compound  symmetry  theory  result
Fr2Pb2S3  I213, #199  r²SCAN+rVV10  magnitude of CQ(S) 21.1 MHz; highest nuclear quadrupole resonance frequency of sulfur 10.6 MHz
ordered Hf0.5Zr0.5Mn2  P63mc, #186  r²SCAN  Hf 5d PDOS at EF (states/eV/Hf atom) 0.49; Zr 4d PDOS at EF (states/eV/Zr atom) 0.47; Mn 3d PDOS at EF (states/eV/Mn atom) 0.32
SrCmI4  C2/c, #15  r²SCAN+rVV10  ΔHf -1.65 eV/atom
ordered CaIn1.5Ga0.5  P3m1, #156  r²SCAN  ħω_p 1.97 eV; Fermi velocity vF (rms) 5.39 ×10⁵ m/s; λ × ρ0 72.6 ×10⁻¹⁶ Ω m²; minimum plasma frequency 1.39 eV; highest plasma frequency ωp in any direction 2.20 eV; best-axis ρλ 58.4 ×10⁻¹⁶ Ω m²
barium iodate  C2/c, #15  r²SCAN shifted to the HSE06 gap  static index of refraction (electronic only) 1.86; ion-clamped dielectric constant 3.47; real part of the complex refractive index at 589 nm 1.90; optical birefringence (λ → ∞) 0.127; Δn(589 nm) 0.140; reciprocal dispersive power 30
monoclinic Cu2S3Si  -  r²SCAN  incompressibility 88 GPa
PtTeBr2  P-1  r²SCAN+rVV10  ∂Eg/∂p -276 meV/GPa; calculated change in band gap per unit volumetric strain 5.69 eV; calculated change in the smallest direct energy gap per unit volumetric strain 1.87 eV; bulk modulus 20.6 GPa
Mg14AgGa  Amm2  r²SCAN  imaginary dielectric function ε2 (interband only) at 3 eV 2.9; imaginary dielectric function ε2 (interband only) at 5 eV 0.66
Pt2S3  R-3m  r²SCAN+rVV10  dNN(Pt–S) 2.31 Å
CuHfIn2  P4/mmm, #123  r²SCAN  mean atoms-in-molecules (AIM) basin volume for Hf 16.1 Å3; mean atoms-in-molecules (AIM) basin volume for Cu 16.9 Å3; mean atoms-in-molecules (AIM) basin volume for In 21.6 Å3
La4OSn2  P21/m, #11  r²SCAN  maximum ρλ over the transport axes 115 ×10⁻¹⁶ Ω m²; transport spin polarisation 40 %
BIn2OY6  Fm-3m, #225  r²SCAN  dNN(Y–O) 2.45 Å; dNN(Y–B) 2.47 Å; dNN(Y–In) 3.47 Å
C8H14N4O  P-1, #2  r²SCAN+rVV10  elastic constant C45 -0.2 GPa; elastic constant C46 0.3 GPa; elastic constant C56 0.5 GPa
Ba2CaCu3O6  P4/mmm  r²SCAN+U  ΔHf -1.92 eV/atom
BiPuS4Tl2  P2/m, #10  r²SCAN+rVV10 shifted to the HSE06 gap  RI at 589 nm (12° from the c axis) 3.25; refractive index at 589 nm for light polarized at 30° to a 3.32; refractive index at 589 nm for light polarized along b 3.34
As2CaCePt2  P-3m1, #164  r²SCAN  Vzz at the Ca nucleus -0.37 ×10²¹ V/m²; (Vxx − Vyy)/Vzz at the Ca site 0.00; magnitude of CQ(Ca) 0.368 MHz; highest nuclear quadrupole resonance frequency of calcium 0.079 MHz; Vzz at the As nucleus -11.8 ×10²¹ V/m²; (Vxx − Vyy)/Vzz at the As site 0.00